Simulation summary

silicon, Be interstitial, charge +1, spin 1/2, about D3d symmetry, nucleus: Si with 4 Si at 2.35 to 2.36 Å, 3.56 Å from the atom with the most spin, mean of 2 alike
functional: PBEsol on HSE06 geometries
remark: the isotropic part lacks core polarization
²⁹Si isotropic hf coupling (Axx + Ayy + Azz)/3: -50.1 MHz
A_dip(²⁹Si) (A∥ = A_iso + 2A_dip): 0.01 MHz

4H-silicon carbide [#186], complex of a Be-for-Si substitution and a B-for-Si substitution, 4H polytype, charge 0, spin 1/2, on the hexagonal site of Si and the hexagonal site of Si, about C1 symmetry, nucleus: Si with 4 C at 1.87 to 1.90 Å, 1.87 Å from the atom with the most spin
functional: PBEsol on HSE06 geometries
remark: the cell is far too small for this state; the isotropic part lacks core polarization
²⁹Si isotropic hf coupling (Axx + Ayy + Azz)/3: 4.94 MHz
A_dip(²⁹Si) (A∥ = A_iso + 2A_dip): -0.40 MHz

beta-silicon nitride [#176], complex of a Hf-for-Si substitution and a Ge-for-Si substitution, charge -1, spin 1/2, about C1 symmetry, nucleus: Si with 4 N at 1.68 to 1.78 Å, 2.89 Å from the atom with the most spin, the lower in isotropic coupling's size of 2 such
functional: r2SCAN on HSE06 geometries
remark: this charge is never the stable one; the isotropic part lacks core polarization
²⁹Si isotropic hf coupling (Axx + Ayy + Azz)/3: 0.06 MHz
A_dip(²⁹Si) (A∥ = A_iso + 2A_dip): -6.67 MHz

zinc blende SiGe, Cr-for-Si substitution, an ordered alloy, charge 0, spin 1, about Td symmetry, nucleus: Si with 4 Ge at 2.40 Å, 7.86 Å from the atom with the most spin, mean of 12 alike
functional: DD-PBE0 on HSE06 geometries
remark: may be spin-contaminated; the isotropic part lacks core polarization
²⁹Si isotropic hf coupling (Axx + Ayy + Azz)/3: 1.50 MHz
A_dip(²⁹Si) (A∥ = A_iso + 2A_dip): 0.56 MHz

zircon-type hafnium silicate, Ni-for-Hf substitution, charge -2, spin 1, about C2v symmetry, nucleus: Si with 4 O at 1.61 to 1.63 Å, 2.71 Å from the atom with the most spin
functional: PBEsol on HSE06 geometries
remark: the isotropic part lacks core polarization
²⁹Si isotropic hf coupling (Axx + Ayy + Azz)/3: 2.60 MHz
A_dip(²⁹Si) (A∥ = A_iso + 2A_dip): -0.57 MHz